formula & space group & system & method & remark & overall ΔE per removed atom [eV] \\
\hline
amorphous HfO$_2$ with 6.7 F/nm² & - & reaction Hf* + 4 F* + 3 Hacac(g) → Hf vacancy + HfF(acac)3(g) + 3 HF(g) at a top Hf atom (originally bonded to 5 F and 1 O), lateral cell area of 1.19 nm² & HSE06-D3(BJ)//r2SCAN+rVV10 & r2SCAN+rVV10 missed its lab check on which materials etch; one patch of a glass that a learned potential made; the surface is metastable, as it has a lower form & 3.74 \\
CoCl$_2$ (bulk) & R-3m & etch reaction CoCl2(s) + 2 CH3OH(g) → Co(OCH3)2(g) + 2 HCl(g) & rev-vdW-DF2//r2SCAN+rVV10 & only r2SCAN+rVV10 has a lab check's verdict & 3.10 \\
MgCl$_2$ (bulk) & R-3m & etch reaction MgCl2(s) + 2 HI(g) → MgI2(g) + 2 HCl(g) & HSE06-D3(BJ)//r2SCAN+rVV10 & only r2SCAN+rVV10 has a lab check's verdict & 2.55 \\
surface-fluorinated α-Al$_2$O$_3$(0001), 10.2 F nm⁻² & - & reaction Al* + 3 F* + 2 NH3(g) → Al vacancy + AlF3(NH3)2(g) at a top Al atom (originally bonded to 3 F and 3 O), on a reconstructed surface, cell area 1.37 nm² & r2SCAN+rVV10 & not checked against measurements; the starting site has a lower form; the surface has many rebuilt forms, and lower ones may exist & 1.88 \\
bulk ZrF4 & C2/c & etch reaction ZrF4(s) + pyridine(g) → ZrF4(py)(g) (py = pyridine) & HSE06-D3(BJ)//r2SCAN+rVV10 & only r2SCAN+rVV10 has a lab check's verdict & 1.22 \\
MgO (bulk) & Fm-3m & etch reaction MgO(s) + 2 Hhfac(g) → Mg(hfac)2(g) + H2O(g) & ωB97M-V//r2SCAN+rVV10 & only r2SCAN+rVV10 has a lab check's verdict & 0.01 \\
non-crystalline AlOF & - & reaction Al* + 3 F* + 3 HI(g) → Al vacancy + AlI3(g) + 3 HF(g) at a top Al atom (originally bonded to 4 F and 2 O), on a reconstructed surface, cell area 1.39 nm² & rev-vdW-DF2//r2SCAN+rVV10 & r2SCAN+rVV10 missed its lab check on which materials etch; one site of one small amorphous model & 5.68 \\
ZrF$_4$ (bulk) & C2/c & etch reaction ZrF4(s) + 2 H2(g) → ZrH2F2(g) + 2 HF(g) & ωB97M-V//r2SCAN+rVV10 & only r2SCAN+rVV10 has a lab check's verdict & 6.98 \\
amorphous HfF4 & - & reaction Hf* + 4 F* + 2 Sn(acac)2(g) → Hf vacancy + HfF2(acac)2(g) + 2 SnF(acac)(g) at a top Hf atom (originally bonded to 6 F), 1.39 nm² cell & RPBE//r2SCAN+rVV10 & r2SCAN+rVV10 missed its lab check on which materials etch; one site of one small amorphous model & -0.24 \\
MgF$_2$ (bulk) & P42/mnm & etch reaction MgF2(s) + 2 PMe3(g) → MgF2(PMe3)2(g) & r2SCAN+rVV10 & - & 2.38 \\
α-AlF3(01-12) with one added AlF3 unit & - & reaction Al* + 3 F* + SiCl4(g) → AlF2Cl(g) + SiFCl3(g) at the added Al atom (originally bonded to 5 F), 1.92 nm² cell & ωB97M-V//r2SCAN+rVV10 & r2SCAN+rVV10 missed its lab check on which materials etch & 3.01 \\
GaF3(01-12) at its fivefold site & - & reaction Ga* + 3 F* + CH3OH(g) → Ga vacancy + GaF2(OCH3)(g) + HF(g) at a top Ga atom (originally bonded to 5 F), 2.01 nm² cell & RPBE//r2SCAN+rVV10 & r2SCAN+rVV10 missed its lab check on which materials etch & 2.53 \\